DFT results

Crystal & Space group & Method & net spin moment [μB per atom] \\
\hline
Ti7MoN8 & Cmmm & r2SCAN & 0.00 \\
CsPd4As2 & Cmmm & r2SCAN & 0.00 \\
GaCrO4 & Cmcm & HSE06 & 0.00 \\
TaRu2Zn & Fm-3m & r2SCAN & 0.00 \\
Ga2GeTe & I-42d & r2SCAN+rVV10 & 0.00 \\
Nb2CuZn2Al & Cmcm & r2SCAN & 0.00 \\
LiGaSe2 & P3m1 & r2SCAN+rVV10 & 0.00 \\
Si3O3(PO4)2 & P-3c1 & r2SCAN+rVV10 & 0.00 \\